DFT results

compound & symmetry & system & method & remark & result \\
\hline
(0001) surface of β-Si₃N₄ covered with NH₂ (6.0 nm⁻²) and NH (6.0 nm⁻²) & - & reaction N-H* + SiH2Me2 → N-SiHMe2* + H2 (first ligand exchange), simulation cell of area 1.50 nm² & HSE06-D3(BJ)//r2SCAN+rVV10 & - & calculated gap of the thin slab with its surface states (before the step) 4.14 eV; highest occupied level of the slab (before the step, relative to vacuum) -4.87 eV; lowest unoccupied level of the slab (before the step, relative to vacuum) -0.73 eV; calculated gap of the thin slab with its surface states (at the transition state) 4.20 eV; calculated gap of the thin slab with its surface states (after the step, with any gaseous product gone) 4.28 eV; highest occupied level of the slab (after the step, with any gaseous product gone, relative to vacuum) -5.05 eV \\
bare tetragonal SrTiO3(001), TiO2-ended & - & ordered monolayer of the phosphonic acid C18H39O3P (R-PO(OH)2 → RPO3H* + H*, R = octadecyl, H* on a surface anion), 4.95 molecules per nm², 3 per cell & optB88-vdW on rev-vdW-DF2 geometries & not checked against measurements & reaction energy per molecule (from the uncoated surface and the gas, negative if favourable) -4.63 eV \\
amorphous In-Zn oxide (In:Zn = 2:1) & - & O atom (bonded to 2 In and 2 Zn at 1.91 to 2.18 Å), defect-free, quenched sample 4 & LAK on r2SCAN geometries & such values missed their lab check; a learned potential made the glass & quadrupole coupling C_Q of ¹⁷O 1.70 MHz \\
beta-Ga2O3 & C2/m & Ca on Ga's site next to Cl on O's site, charge +2, spin 1, on the Ga site with 4 O at a mean 1.84 Å and the O site with 3 Ga at a mean 1.91 Å, about C1 symmetry, nucleus: Ga with 6 O at 1.90 to 2.20 Å, 2.0 Å from the atom with the most spin & PBEsol on HSE06 geometries & - & quadrupole coupling eQVzz/h of ⁶⁹Ga 18.7 MHz; net spin on the atom (in its Voronoi cell) -0.005 electrons \\
amorphous 1:4:1 indium-gallium-zinc oxide & - & Zn atom (bonded to 4 O; 3.76 Å from the defect) at an O vacancy holding one H (charge -1; as H on metal; the missing O was bonded to 1 In, 1 Ga and 1 Zn; nearest metals Ga at 1.5 Å, In at 1.8 Å, Zn at 2.3 Å, In at 3.4 Å and Ga at 3.6 Å) & LAK on r2SCAN geometries & such values missed their lab check; a learned potential made the glass; metals trap two of the electrons, and in HSE06 such forms are almost never as stable as charge +1; the sign means little, as η is near 1 & quadrupole coupling C_Q of ⁶⁷Zn 21.8 MHz \\
ZrB₂ & #191 & zinc at the boron position & PBEsol on r2SCAN geometries & not checked against measurements; may not be converged with the cell's size & solution energy (against bulk Zn and bulk B) 2.88 eV \\
MgZn3Se4 & P-43m & Rh on Zn's site, an ordered alloy & DFT (r2SCAN) & - & Bader charge of the Rh atom (defect charge +2) 0.41 e; Bader charge of the Rh atom (defect charge +1) 0.43 e; Bader charge of the Rh atom (defect charge 0) 0.45 e; Bader charge of the Rh atom (defect charge -1) 0.22 e \\
an As dangling bond (backed by three Ga) near the interface of HfO2 on GaAs(110) & - & 1.2 Å into the GaAs from interface 2, the lower (110) face of GaAs against HfO2, total charge 0, reaction: As-H → bare As + H in a nearby bond & HSE06 + transition-state theory with a kT/h prefactor & one path at one site in one model; the bonds that change differ from those named; not checked against measurements & log10 of the zero-point-corrected forward rate per second (at 125 °C) -4.0; log10 of the zero-point-corrected forward rate per second (at 400 °C) 3.2; log10 of the zero-point-corrected reverse rate per second (at 125 °C) -4.1; log10 of the zero-point-corrected reverse rate per second (at 400 °C) 3.1 \\